DFT results

| Formula | Symmetry | System | Functional | Remark | E_form [eV per atom] |
|---|---|---|---|---|---|
| wurtz-stannite AgCd2GaSe4 | - | - | PET-OMAD-S+D3(BJ) (machine-learned potential) | - | -0.41 |
| monoclinic BiSb3As4Se4 | Cm | - | DFT-LDA | doubtful: it includes the strain energy of another functional's geometry | -0.08 |
| monoclinic PtInF6 | C2/m | 2D slab, 1L nanosheet | HSE06+D3(BJ) | doubtful: it includes the strain energy of another functional's geometry | -1.66 |
| tetragonal Pt2CuAl | I4/mmm | - | r2SCAN meta-GGA | - | -0.76 |
| monoclinic Ag4Hg2SiGeSe4Te4 | C2 | - | DFT-LDA | doubtful: it includes the strain energy of another functional's geometry | -0.04 |
| tetragonal CdHg4Te5 | I-4 | - | HSE06 hybrid DFT | - | -0.34 |
| monoclinic Ca2Li8AsP3 | Pm | - | r2SCAN meta-GGA | - | -0.99 |
| monoclinic Au5Ga2SnPb | Cm | - | optPBE-vdW | - | -0.15 |
| monoclinic Li2In4Bi2SeS3 | C2 | - | GGA-PBEsol | - | -0.51 |
| hexagonal NaLi3B4C4 | P-6m2 | - | GAM | - | 0.03 |
| SrCaCd2P3 | Cm | - | PBEsol+D3(BJ) | doubtful: it includes the strain energy of another functional's geometry | -0.75 |
| Ti6AlGaC | F-43m | - | SevenNet-l3i5 (machine-learned potential) | - | -0.52 |
| K2MgSnTe4 | I-42m | - | revTPSS | doubtful: it includes the strain energy of another functional's geometry | -0.81 |
| orthorhombic PbGeSn2Se3Te | Amm2 | - | HSE06 hybrid DFT | doubtful: it includes the strain energy of another functional's geometry | -0.33 |
| trigonal Zr6CN2 | P-31m | - | HSE06 hybrid DFT | doubtful: it includes the strain energy of another functional's geometry | -1.11 |
| monoclinic Ba2Ag2Al2Ga3Sn | C2 | - | GGA-PBEsol | - | -0.39 |